Computed values

We ran DFT (r2SCAN) on Nb2Se (P4/nmm, no. 129) and found that its lowest plasma frequency of any direction is 1.60 eV, its highest plasma frequency of any direction is 3.30 eV, its root-mean-square Fermi velocity is 3.12 10⁵ m/s, its resistivity times mean free path is 21.6 10⁻¹⁶ Ω m², its resistivity times mean free path, along the best axis is 16.4 10⁻¹⁶ Ω m² and its resistivity times mean free path, along the worst axis is 58.2 10⁻¹⁶ Ω m². We ran an optimally tuned hybrid with spin-orbit coupling on RbGeBr3 (rubidium germanium bromide) (Pna2_1, no. 33) and found that its calculated band gap is 3.45 eV. In the lab, RbGeBr3 (perovskite) shows a band gap of 2.74 eV. When TiLuO3Cl (C2/m, no. 12) is calculated with hybrid DFT (HSE06), the calculated band gap is 4.80 eV. When BaB2S4 (P4/nbm, no. 125) (temperature: 300) is calculated with Boltzmann equation in PET-MAD, on a structure that the potential relaxed and DFT didn't, the mean lattice thermal conductivity at 300 K by the Boltzmann equation in a learned potential is 7.98 W/(m K), the lattice thermal conductivity in its best direction at 300 K by the Boltzmann equation in a learned potential is 18.92 W/(m K), the lattice thermal conductivity in its worst direction at 300 K by the Boltzmann equation in a learned potential is 2.52 W/(m K), the ratio of the best direction's lattice thermal conductivity to the worst's at 300 K by the Boltzmann equation in a learned potential is 7.52, the mean lattice thermal conductivity with one isotope of each element at 300 K by the Boltzmann equation in a learned potential is 8.48 W/(m K) and the mean width of the phonons, as a share of their frequency, at 300 K by the Boltzmann equation in a learned potential is 1.7 %.